DFT results

Task: estimate the r²SCAN+rVV10 result for B₁₄Se₂S₃ (Cm).
Answer: total magnetic moment per atom 0.00 Bohr magnetons per atom

Task: estimate the r²SCAN+rVV10 result for AlLuCl₆ (Pnn2).
Answer: theoretical density 3.68 g/cc, formation energy with respect to competing phases 48 meV per atom and atomisation energy per atom 4.22 eV/atom